Rh on the Ir site (RhIr) in A15 Mo3Ir (substituted fraction x = 1/8) was studied in LDA, where its average DOS within approximately ±0.4 eV of the Fermi level equals 1.109 states/eV per atom.